First-principles data

At the r2SCAN on r2SCAN+rVV10 geometries level, a surface O atom (bonded to Si, and to Si of the adsorbate; level with the adsorbate-free surface's top heavy atom) beside reacted SiHCl3 (split into Cl3Si (on O) and H (on Si)) on dried amorphous SiO2, with strained, exposed Si and 1.4 free OH per nm² (coverage 0.69 per nm²) (remark: one small patch, and a learned potential made the glass; the surface is metastable, as it has a lower form; other products may be lower) shows an initial-state Bader charge of O (no core hole) of -1.61 e and a final-state Bader charge of O, including the core-hole charge of -0.91 e. At the r2SCAN on r2SCAN+rVV10 geometries level, an O atom (in F4HMoO; bonded to H and Mo; accepting 2 H bonds from O) of the adsorbed product of the step O-MoF5* + H2O → O-MoF4(OH)* + HF (earlier: MoF6 binds at O-H and loses F as HF) on hydroxylated α-Al2O3(0001), with 15.3 bridging OH per nm² (coverage 0.73 per nm²) (remark: the product may have lower forms; less sure, as electrons probably drifted into a level that the hole pulls down) shows a final-state Bader charge of O, including the core-hole charge of -0.76 e and a change in adsorbate Bader electron population from the ground state to the core-hole state (overestimates electron transfer) of 0.27. According to r2SCAN, a F–S defect pair (F(i)–S(O)) in m-HfO2 (charge state +1, at the O site coordinated by 3 Hf at 2.04–2.14 Å) has a Bader charge on a single O atom at 3.8 Å from the defect centre of -1.28 e, a Bader charge on a single Hf atom at 4.0 Å from the defect centre of 2.67 e and a Bader charge on a single Hf atom at 4.2 Å from the defect centre of 2.66 e. At the r2SCAN level, the Hf vacancy (V(Hf)) in ZrHfO4 (Pc) (polar orthorhombic phase, Hf and Zr in alternate (001) planes, charge -2, atom: O with 1 O at 1.48 Å and 1 Zr at 2.13 Å, 1.7 Å from the defect) shows a ground-state partial charge on oxygen from Bader analysis of -0.63 e and a change in O Bader charge relative to the perfect crystal of 0.69 e.